DFT results

## HfCo$_{2}$Ga (No. 194), W on the Hf site (WHf), 12.5% W doping
r2SCAN results
lattice parameter a: 4.009 Å
unit-cell parameter c: 7.901 Å
average bond length at the dopant site (14 nearest neighbors): 2.770 Å
ΔV/V (per-atom volumes): -1.224 %

## PuOBr (P4/nmm), (100) surface, 4.0 Å film
PBEsol results
ionization potential: 4.23 eV

## A15 Ta$_{3}$Au, Y on the Au site (YAu), 1 out of 8
r2SCAN results
lattice parameter a: 5.237 Å
average bond length at the dopant site (12 nearest neighbors): 2.984 Å
ΔV/V (per-atom volumes): 1.524 %

## SrAu2AgZn2 (P-3m1)
PBEsol results
B$_{0}$: 72 GPa

## Cu$_{3}$SbSe$_{4}$ (No. 121), Na on the Cu site (NaCu) (site 2 of 2), 1 out of 12
r2SCAN results
DOS within ~0.4 eV of E$_{F}$: 0.329 states/eV per atom

## Zr$_{6}$N$_{2}$O (001) surface (No. 58), film thickness 9.7 Å
HSE06 results
remark: doubtful: it includes the strain energy of another functional's geometry
specific surface energy: 2.27 J/m2

## NbGe$_{2}$ (0001) surface (No. 181), film thickness 11.3 Å
r²SCAN+SOC results
DOS within ~0.2 eV of E$_{F}$: 0.676 states/eV per atom

## CoMoAs$_{2}$ (No. 194)
PBEsol results
lowest q = 0 optical phonon frequency ν$_{opt}$ (minus sign if imaginary): 112.2 1/cm